Simulation summary

K$_{2}$FeAuF$_{6}$ (I4/mmm) was studied in r2SCAN+U, where its density equals 4.36 g/cm^3. TmNi₂Sn (Pnma, orthorhombic) was studied in r2SCAN, where its density equals 9.57 g/cm^3, its energy above the lowest-energy combination of other phases equals 83 meV/atom and its density of states at the Fermi level equals 0.41 per eV per atom. Within r2SCAN+rVV10, CsBaCl$_{3}$ (Cmcm) is found to have a density of 3.42 g/cm^3 and an E$_{coh}$ per atom of 4.07 eV atom⁻¹. Within PBE, Ga$_{2}$TeSe$_{2}$ (I4$_{1}$md) is found to have a density of 4.63 g/cm^3, an energy above the lowest-energy combination of other phases of -17 meV/atom and an E$_{coh}$ per atom of 3.10 eV atom⁻¹.